Formula & Space group & System & Method & Remark & Minimum Cl–Cl nearest-neighbor distance [angstrom] & Minimum interatomic distance r$_{min}$ for Cl-Si pairs [angstrom] & Minimum interatomic distance r$_{min}$ for Cl-Ni pairs [angstrom] & Minimum Si–Si nearest-neighbor distance [angstrom] & Minimum interatomic distance r$_{min}$ for Si-Ni pairs [angstrom] & Minimum Ni–Ni nearest-neighbor distance [angstrom] \\
\hline
NiSi & Pnma & random substitution of silicon by chlorine, 12.0 per 100 lattice sites, or 24% of the Si sites & GGA-PBEsol & a cell changed shape, which a film might not allow & 2.93 & 2.68 & 2.15 & 2.51 & 2.17 & 2.38 \\